First-principles data

Formula	Case	Theory	Remark	Minimum internuclear distance at a collision energy of 1000 eV [Å]	Minimum internuclear distance at a collision energy of 3000 eV [Å]
Ti + Kr system (two neutral atoms in free space)	lowest state found, head-on (180° c.m. scattering), c.m. energies	scalar-relativistic Hartree-Fock	not checked against measurements	0.554	0.3843